Calculated properties

According to DFT (r2SCAN), Sc3PdPt2Ga3 (P-62m) has a ρλ along the worst axis of 22.8 ×10⁻¹⁶ Ω m². According to DFT (r2SCAN), Ni5ZnAl2 (I4/mmm) has a ρλ along the worst axis of 20.1 ×10⁻¹⁶ Ω m².